{"compound": "CrAsO4", "space_group": "Pnma", "method": "DFT-r2SCAN", "cell length a [Å]": 8.987, "b [Å]": 6.264, "c-axis length [Å]": 4.777}
{"compound": "IrMoZrHf", "space_group": "F-43m", "method": "DFT-r2SCAN", "cell length a [Å]": 6.563, "crystallographic density D_x [g cm⁻³]": 13.11, "average nearest-neighbour interatomic distance [Å]": 2.842, "separation of the closest pair of atoms [Å]": 2.842}
{"compound": "WHfN", "space_group": "P3m1", "method": "DFT-r2SCAN", "cell length a [Å]": 3.123, "c-axis length [Å]": 4.825, "crystallographic density D_x [g cm⁻³]": 15.33, "average nearest-neighbour interatomic distance [Å]": 2.166, "separation of the closest pair of atoms [Å]": 2.145}
{"compound": "ScPd", "space_group": "Pm-3m", "system": "Ag substituting for Pd, 12.5% Ag", "method": "DFT-r2SCAN", "cell length a [Å]": 3.310, "ΔV_atom/V_atom [%]": 1.612}
{"compound": "Cd3PbSe2Te2", "space_group": "Cm", "system": "As_Te defect (next to 4 Cd), 1 in 8", "method": "DFT-r2SCAN", "cell length a [Å]": 16.37, "b [Å]": 4.450, "c-axis length [Å]": 7.715, "doped-site bond distance d_avg, averaged over the 4 nearest neighbours [Å]": 2.616, "ΔV_atom/V_atom [%]": -0.991}
{"compound": "GaInCdO4", "space_group": "Cm", "system": "H_O defect (next to 2 Cd, 1 Ga and 1 In), 1 in 16", "method": "DFT-r2SCAN", "cell length a [Å]": 11.01, "b [Å]": 6.183, "c-axis length [Å]": 6.355, "doped-site bond distance d_avg, averaged over the 4 nearest neighbours [Å]": 2.303, "ΔV_atom/V_atom [%]": 1.333}
{"compound": "HfS3", "space_group": "P2_1/m", "system": "Cu_S defect (site 1 of 3), 1 in 24", "method": "r2SCAN+D3(BJ)", "cell length a [Å]": 4.989, "b [Å]": 3.594, "c-axis length [Å]": 8.994, "average distance from the dopant site to its nearest neighbor [Å]": 2.241, "ΔV_atom/V_atom [%]": -2.401}
{"compound": "laitakarite (Bi4Se3)", "system": "vanadium dopant on a Bi site (3-fold site), 1 in 16", "method": "r2SCAN+D3(BJ)", "cell length a [Å]": 4.251, "c-axis length [Å]": 39.82, "doped-site bond distance d_avg, averaged over the 3 nearest neighbours [Å]": 2.821, "ΔV_atom/V_atom [%]": -3.009}
{"compound": "Al3GaP4", "space_group": "Pmm2", "system": "Zn_Al defect (site 1 of 2), 1 in 12", "method": "DFT-r2SCAN", "cell length a [Å]": 3.868, "b [Å]": 7.726, "c-axis length [Å]": 5.457, "doped-site bond distance d_avg, averaged over the 4 nearest neighbours [Å]": 2.366, "ΔV_atom/V_atom [%]": -0.185}
{"compound": "Co8MoWTa2", "space_group": "P3m1", "method": "DFT-r2SCAN", "cell length a [Å]": 4.737, "c-axis length [Å]": 7.756}
{"compound": "AlGa3TeSe3", "space_group": "P3m1", "system": "Br_Te defect (next to 3 Al), 1 in 6", "method": "r2SCAN+D3(BJ)", "cell length a [Å]": 3.818, "c-axis length [Å]": 32.72, "doped-site bond distance d_avg, averaged over the 3 nearest neighbours [Å]": 2.603, "ΔV_atom/V_atom [%]": -1.129}
{"compound": "VWTa2S8", "space_group": "P3m1", "system": "Sb_S defect (site 6 of 8), 1 in 24", "method": "r2SCAN+D3(BJ)", "cell length a [Å]": 3.266, "c-axis length [Å]": 24.61, "doped-site bond distance d_avg, averaged over the 3 nearest neighbours [Å]": 2.766, "ΔV_atom/V_atom [%]": 1.636}
{"compound": "Ag5AuTe8", "space_group": "I-4", "method": "DFT-r2SCAN", "cell length a [Å]": 9.470, "c-axis length [Å]": 9.450}
{"compound": "InAg3Mg2", "space_group": "Cmmm", "system": "Ga_In defect, 25% Ga", "method": "DFT-r2SCAN", "cell length a [Å]": 4.703, "b [Å]": 14.10, "c-axis length [Å]": 6.615, "doped-site bond distance d_avg, averaged over the 14 nearest neighbours [Å]": 3.047, "ΔV_atom/V_atom [%]": -1.404}
{"compound": "SrAuSi", "space_group": "P-6m2", "system": "Ga substituting for Si, 1 in 8", "method": "DFT-r2SCAN", "cell length a [Å]": 4.317, "c-axis length [Å]": 4.580, "doped-site bond distance d_avg, averaged over the 3 nearest neighbours [Å]": 2.574, "ΔV_atom/V_atom [%]": 0.254}
{"compound": "InPd3As", "space_group": "P1", "system": "Ge_In defect (site 1 of 2), 1 in 6", "method": "DFT-PBEsol", "cell length a [Å]": 4.162, "b [Å]": 5.596, "c-axis length [Å]": 7.468, "doped-site bond distance d_avg, averaged over the 11 nearest neighbours [Å]": 2.802, "ΔV_atom/V_atom [%]": -0.665}
{"compound": "PdSe", "space_group": "P4_2/m", "system": "Zr_Pd defect (site 2 of 3), 1 in 16", "method": "DFT-r2SCAN", "cell length a [Å]": 6.809, "c-axis length [Å]": 7.005, "doped-site bond distance d_avg, averaged over the 4 nearest neighbours [Å]": 2.661, "ΔV_atom/V_atom [%]": 1.232}
{"compound": "geikielite (TiMgO3)", "space_group": "R-3", "system": "In_Ti defect, 1 in 8", "method": "DFT-r2SCAN", "cell length a [Å]": 5.090, "c-axis length [Å]": 13.94, "doped-site bond distance d_avg, averaged over the 6 nearest neighbours [Å]": 2.144, "ΔV_atom/V_atom [%]": 1.916}
{"compound": "Fe4ZnMnO8", "space_group": "F-43m", "system": "Cd_Fe defect, 1 in 8", "method": "DFT-r2SCAN", "cell length a [Å]": 8.549, "doped-site bond distance d_avg, averaged over the 6 nearest neighbours [Å]": 2.257, "ΔV_atom/V_atom [%]": 1.490}
{"compound": "NiPd3Se4", "space_group": "P4_2/m", "system": "Cr_Pd defect (site 1 of 2), 1 in 12", "method": "DFT-r2SCAN", "cell length a [Å]": 6.742, "c-axis length [Å]": 6.867, "doped-site bond distance d_avg, averaged over the 4 nearest neighbours [Å]": 2.521, "ΔV_atom/V_atom [%]": 0.574}
{"compound": "marcasite-type RuN2", "system": "Cu_Ru defect, 1 in 8", "method": "DFT-r2SCAN", "cell length a [Å]": 4.038, "b [Å]": 4.872, "c-axis length [Å]": 2.749, "doped-site bond distance d_avg, averaged over the 6 nearest neighbours [Å]": 2.127, "ΔV_atom/V_atom [%]": 0.397}
{"compound": "AgLaBaS3", "space_group": "P2_1/m", "method": "DFT-HSE06", "cell length a [Å]": 7.375, "b [Å]": 4.301, "c-axis length [Å]": 9.676, "crystallographic density D_x [g cm⁻³]": 5.232, "average nearest-neighbour interatomic distance [Å]": 2.773, "cell angle beta (conventional cell) [degrees]": 96.65}
{"compound": "PtSn3S7Te", "space_group": "R3m", "system": "Al_Sn defect, 1 in 6", "method": "DFT-r2SCAN", "cell length a [Å]": 7.532, "c-axis length [Å]": 17.46, "doped-site bond distance d_avg, averaged over the 6 nearest neighbours [Å]": 2.514, "ΔV_atom/V_atom [%]": -3.186}
{"compound": "Mg4Ca3Ge4", "space_group": "C2/m", "system": "Zn_Ge defect (6-fold site), 1 in 12", "method": "DFT-r2SCAN", "cell length a [Å]": 8.637, "b [Å]": 14.93, "c-axis length [Å]": 4.485, "doped-site bond distance d_avg, averaged over the 6 nearest neighbours [Å]": 2.719, "ΔV_atom/V_atom [%]": 0.396}